Simulation summary

Formula & System & Functional & Remark & Ground-state Bader charge of Mo [e] \\
\hline
amorphous HfO2 with 6.7 OH per nm² & Mo atom (bonded to O and 4 Cl, and to O of the surface) of intact adsorbed MoOCl4, coverage 0.84 per nm² & r2SCAN on r2SCAN+rVV10 geometries & one small patch, and a learned potential made the glass; at best metastable, as a reacted form is lower; a bond of the surface opens & 2.49 \\